DFT results

Crystal & Symmetry & System & Method & Remark & Result & expt. \\
\hline
HNiS2 & Pmn21 & - & r²SCAN+D3(BJ) & - & reflectance at 589 nm 39.20 %; refractive index at 589 nm 2.997; extinction coefficient at 589 nm 1.935; refractive index at 193 nm 1.503; extinction coefficient at 193 nm 0.959 & - \\
Ag$_5$Pd$_4$ & C2/m & - & r²SCAN & - & reflectance at 589 nm 58.10 %; refractive index at 589 nm 2.397; extinction coefficient at 589 nm 3.368; extinction coefficient at 193 nm 1.324 & - \\
AuPd$_{12}$Ge$_3$ & P4/mmm & on the lattice of Pd12AuSn3 & PBEsol & - & reflectance at 589 nm 65.80 %; refractive index at 589 nm 3.126; extinction coefficient at 589 nm 4.420; refractive index at 193 nm 1.221; extinction coefficient at 193 nm 1.729 & - \\
CsCl-type RuTi & - & -1.5% uniaxial strain along [111] & SCAN+rVV10 & - & reflectance at 589 nm 59.00 %; refractive index at 589 nm 5.858; extinction coefficient at 589 nm 3.180; refractive index at 193 nm 0.907; extinction coefficient at 193 nm 2.958 & - \\
Ir8Ni & I4/mmm & -1% biaxial strain in the (110) plane & r²SCAN & - & reflectance at 589 nm 75.18 %; refractive index at 589 nm 3.055; extinction coefficient at 589 nm 5.727; refractive index at 193 nm 0.889; extinction coefficient at 193 nm 2.050 & - \\
MnW$_2$Ti & P4/nmm & +2.4% biaxial strain in the (001) plane & PBEsol & - & reflectance at 589 nm 60.43 %; refractive index at 589 nm 4.194; refractive index at 193 nm 0.989; extinction coefficient at 193 nm 2.980 & - \\
Nb2Co3Zn2 & R-3m & no spin & PBEsol & - & reflectance at 589 nm 51.88 %; refractive index at 589 nm 4.000; extinction coefficient at 589 nm 2.873; refractive index at 193 nm 1.090; extinction coefficient at 193 nm 2.419 & - \\
Ag$_2$Pt$_5$Zr & I4/mmm & - & PBEsol & - & reflectance at 589 nm 58.14 %; refractive index at 589 nm 3.837; extinction coefficient at 589 nm 3.643; refractive index at 193 nm 1.423; extinction coefficient at 193 nm 1.867 & - \\
V$_3$B$_2$ & P4/mbm & +0.8% biaxial strain in the (001) plane & vdW-DF-cx & - & reflectance at 589 nm 53.87 %; refractive index at 589 nm 3.821; extinction coefficient at 589 nm 3.145; refractive index at 193 nm 1.370; extinction coefficient at 193 nm 2.367 & - \\
antifluorite Mg2Ge & Fm-3m & -1% uniaxial strain along [001] & PBEsol & doubtful: the smearing may have much effect on the result & reflectance at 589 nm 52.12 %; refractive index at 589 nm 5.816; extinction coefficient at 589 nm 1.460 & unstrained Mg2Ge (Fm-3m): refractive index 3.9 (at 550 nm, approximate value) \\
InPt$_2$Ti$_2$ & P4/mbm & - & PBEsol & - & reflectance at 589 nm 57.24 %; extinction coefficient at 589 nm 3.504; refractive index at 193 nm 1.040; extinction coefficient at 193 nm 2.259 & - \\
PbCuHf & Pnma & - & r²SCAN & - & reflectance at 589 nm 51.41 %; refractive index at 589 nm 3.478; refractive index at 193 nm 1.314; extinction coefficient at 193 nm 2.598 & - \\
GaCu$_2$AuS$_4$ & I$\bar{4}$2m & +2% biaxial strain in the (001) plane & MS-PBEl & - & reflectance at 589 nm 4.703 %; refractive index at 589 nm 1.464; extinction coefficient at 589 nm 0.272; refractive index at 193 nm 2.147; extinction coefficient at 193 nm 1.376 & - \\
CoLiN & Pmn2$_1$ & - & PBEsol & - & reflectance at 589 nm 54.95 %; refractive index at 589 nm 3.082; extinction coefficient at 589 nm 3.272; refractive index at 193 nm 1.678; extinction coefficient at 193 nm 1.572 & - \\
SnFe$_4$Ti$_3$ & P4/mmm & - & AM05 & - & reflectance at 589 nm 59.13 %; refractive index at 589 nm 4.625; extinction coefficient at 589 nm 3.691; refractive index at 193 nm 1.269; extinction coefficient at 193 nm 2.395 & - \\
Cu3Au-type Pt$_3$Ti & - & - & PBEsol & - & reflectance at 589 nm 58.64 %; refractive index at 589 nm 5.016; extinction coefficient at 589 nm 3.510; refractive index at 193 nm 1.266; extinction coefficient at 193 nm 1.762 & - \\
MgTiCdGa & Pmmm & -1.5% biaxial strain in the (010) plane, other dimensions held & vdW-DF2 & - & reflectance at 589 nm 51.26 %; refractive index at 589 nm 3.833; extinction coefficient at 589 nm 2.846; refractive index at 193 nm 0.417; extinction coefficient at 193 nm 2.190 & - \\
mercury telluride & P6$_3$/mmc & at 4 GPa & vdW-DF2 & - & reflectance at 589 nm 41.78 %; refractive index at 589 nm 3.305; extinction coefficient at 589 nm 2.043; refractive index at 193 nm 1.225; extinction coefficient at 193 nm 1.527 & HgTe (F-43m) at ambient pressure: refractive index 3.7 \\
PtFe$_7$ & P4/mmm & - & PBEsol & - & reflectance at 589 nm 59.00 %; refractive index at 193 nm 1.266 & - \\
D022 vanadium trialuminide & I4/mmm & - & r²SCAN-L & - & reflectance at 589 nm 55.83 %; refractive index at 589 nm 5.336; extinction coefficient at 589 nm 2.859; refractive index at 193 nm 0.938; extinction coefficient at 193 nm 3.129 & - \\
Cu$_5$Ni$_2$Co & C2/m & - & r²SCAN & - & reflectance at 589 nm 63.18 %; refractive index at 589 nm 2.217; extinction coefficient at 589 nm 3.707; refractive index at 193 nm 1.197; extinction coefficient at 193 nm 1.901 & - \\
Al$_5$NiWTi & P2 & +3% uniaxial strain along [010] & PBEsol & - & reflectance at 589 nm 46.94 %; refractive index at 589 nm 3.451; extinction coefficient at 589 nm 2.491; refractive index at 193 nm 1.547; extinction coefficient at 193 nm 2.876 & - \\
GaNaSbH & P6$_3$mc & - & HLE16 & - & reflectance at 589 nm 26.71 %; refractive index at 589 nm 3.064; extinction coefficient at 589 nm 0.454; refractive index at 193 nm 1.511; extinction coefficient at 193 nm 2.187 & - \\
Al$_6$In$_2$Sb$_5$As$_3$ & P3m1 & -1% biaxial strain in the (0001) plane & PBEsol & - & reflectance at 589 nm 39.85 %; refractive index at 589 nm 4.377; extinction coefficient at 589 nm 0.441; refractive index at 193 nm 0.922; extinction coefficient at 193 nm 2.310 & - \\